Calculated properties

Q: What does r²SCAN give for CuPt-ordered Ga<sub>2</sub>AsP (space group R3m)?
A: The lattice thermal conductivity κ<sub>a</sub> at 300 K from r2SCAN BTE calculations is 43.44 W/m·K, the κ<sub>ph</sub>(300 K) parallel to b from the Peierls–Boltzmann equation at the r²SCAN level is 43.44 W/m·K, the lattice thermal conductivity κ<sub>L</sub> in the c direction at 300 K from the phonon BTE with the r2SCAN functional is 39.32 W/m·K, the mean free path above which phonons carry half of the heat at 300 K (Boltzmann transport, r²SCAN) is 343.2 nm, the Tr(κ<sub>L</sub>)/3 of the isotopically pure material at 300 K (BTE, r2SCAN functional) is 43.27 W/m·K and the four-phonon scattering fraction for heat-carrying modes at 300 K from the Boltzmann transport equation with r2SCAN is 8.0 %.
In experiments on GaP0.5As0.5 (alloy, F-43m), the thermal conductivity is 0.14 W/(cm K) (polycrystal, 273 K, Te-, Se- or Si-doped, n = 2-4e18 cm-3).

Task: estimate the r²SCAN+D4 result for GeTeS (space group P21/c).
Answer: lattice thermal conductivity κ<sub>a</sub> at 300 K from r2SCAN BTE calculations 1.05 W/m·K, κ<sub>ph</sub>(300 K) parallel to b from the Peierls–Boltzmann equation at the r²SCAN level 1.89 W/m·K, lattice thermal conductivity κ<sub>L</sub> in the c direction at 300 K from the phonon BTE with the r2SCAN functional 2.94 W/m·K, four-phonon scattering fraction for heat-carrying modes at 300 K from the Boltzmann transport equation with r2SCAN 11.0 %, mean free path above which phonons carry half of the heat at 300 K (Boltzmann transport, r²SCAN) 30.9 nm and Tr(κ<sub>L</sub>)/3 of the isotopically pure material at 300 K (BTE, r2SCAN functional) 2.01 W/m·K

Task: estimate the r²SCAN+rVV10 result for chalcopyrite CdSnAs<sub>2</sub> (space group I-42d) (remark: without scattering by electrons).
Answer: lattice thermal conductivity κ<sub>a</sub> at 300 K from r2SCAN BTE calculations 8.13 W/m·K, κ<sub>ph</sub>(300 K) parallel to b from the Peierls–Boltzmann equation at the r²SCAN level 8.13 W/m·K, lattice thermal conductivity κ<sub>L</sub> in the c direction at 300 K from the phonon BTE with the r2SCAN functional 8.06 W/m·K, Tr(κ<sub>L</sub>)/3 of the isotopically pure material at 300 K (BTE, r2SCAN functional) 8.21 W/m·K and highest principal lattice thermal conductivity (LTC) at 300 K from an r2SCAN phonon BTE calculation 8.13 W/m·K
Experimentally, it has a thermal conductivity of 4 W/(m K) (298 K).

Q: What does r²SCAN give for orthorhombic Y<sub>3</sub>GaS<sub>6</sub> (space group Cmc2<sub>1</sub>)?
A: The lattice thermal conductivity κ<sub>a</sub> at 300 K from r2SCAN BTE calculations is 3.73 W/m·K, the κ<sub>ph</sub>(300 K) parallel to b from the Peierls–Boltzmann equation at the r²SCAN level is 2.72 W/m·K, the lattice thermal conductivity κ<sub>L</sub> in the c direction at 300 K from the phonon BTE with the r2SCAN functional is 4.03 W/m·K, the mean free path above which phonons carry half of the heat at 300 K (Boltzmann transport, r²SCAN) is 52.2 nm, the Tr(κ<sub>L</sub>)/3 of the isotopically pure material at 300 K (BTE, r2SCAN functional) is 3.50 W/m·K and the four-phonon scattering fraction for heat-carrying modes at 300 K from the Boltzmann transport equation with r2SCAN is 4.0 %.

Q: What does r²SCAN give for monoclinic BiO<sub>2</sub> (space group C2/c)?
A: The lattice thermal conductivity κ<sub>a</sub> at 300 K from r2SCAN BTE calculations is 5.18 W/m·K, the κ<sub>ph</sub>(300 K) parallel to b from the Peierls–Boltzmann equation at the r²SCAN level is 4.14 W/m·K, the lattice thermal conductivity κ<sub>L</sub> in the c direction at 300 K from the phonon BTE with the r2SCAN functional is 5.50 W/m·K, the mean free path above which phonons carry half of the heat at 300 K (Boltzmann transport, r²SCAN) is 19.2 nm, the Tr(κ<sub>L</sub>)/3 of the isotopically pure material at 300 K (BTE, r2SCAN functional) is 4.65 W/m·K and the four-phonon scattering fraction for heat-carrying modes at 300 K from the Boltzmann transport equation with r2SCAN is 9.3 %.

Task: estimate the r²SCAN+rVV10 result for rhombohedral Bi2Te3 (space group R-3m).
Answer: lattice thermal conductivity κ<sub>a</sub> at 300 K from r2SCAN BTE calculations 2.21 W/m·K, κ<sub>ph</sub>(300 K) parallel to b from the Peierls–Boltzmann equation at the r²SCAN level 2.21 W/m·K, lattice thermal conductivity κ<sub>L</sub> in the c direction at 300 K from the phonon BTE with the r2SCAN functional 0.74 W/m·K, mean free path above which phonons carry half of the heat at 300 K (Boltzmann transport, r²SCAN) 23.4 nm, Tr(κ<sub>L</sub>)/3 of the isotopically pure material at 300 K (BTE, r2SCAN functional) 1.73 W/m·K and four-phonon scattering fraction for heat-carrying modes at 300 K from the Boltzmann transport equation with r2SCAN 8.8 %
In the lab, it shows a thermal conductivity of 0.015 W/(cm K) (in the basal plane, 298 K) and a thermal conductivity of 1.01 W/(m K) (single crystal, along c, lattice part).

Q: What does r²SCAN give for RbScO2 (space group R-3m)?
A: The lattice thermal conductivity κ<sub>a</sub> at 300 K from r2SCAN BTE calculations is 9.84 W/m·K, the κ<sub>ph</sub>(300 K) parallel to b from the Peierls–Boltzmann equation at the r²SCAN level is 9.84 W/m·K, the lattice thermal conductivity κ<sub>L</sub> in the c direction at 300 K from the phonon BTE with the r2SCAN functional is 6.07 W/m·K, the mean free path above which phonons carry half of the heat at 300 K (Boltzmann transport, r²SCAN) is 16.9 nm, the Tr(κ<sub>L</sub>)/3 of the isotopically pure material at 300 K (BTE, r2SCAN functional) is 8.64 W/m·K and the four-phonon scattering fraction for heat-carrying modes at 300 K from the Boltzmann transport equation with r2SCAN is 10.1 %.

Task: estimate the r²SCAN result for tetragonal Al<sub>2</sub>S<sub>3</sub> (space group I4<sub>1</sub>/amd).
Answer: lattice thermal conductivity κ<sub>a</sub> at 300 K from r2SCAN BTE calculations 6.16 W/m·K, κ<sub>ph</sub>(300 K) parallel to b from the Peierls–Boltzmann equation at the r²SCAN level 6.16 W/m·K, lattice thermal conductivity κ<sub>L</sub> in the c direction at 300 K from the phonon BTE with the r2SCAN functional 5.82 W/m·K, mean free path above which phonons carry half of the heat at 300 K (Boltzmann transport, r²SCAN) 70.0 nm, Tr(κ<sub>L</sub>)/3 of the isotopically pure material at 300 K (BTE, r2SCAN functional) 6.06 W/m·K and four-phonon scattering fraction for heat-carrying modes at 300 K from the Boltzmann transport equation with r2SCAN 3.5 %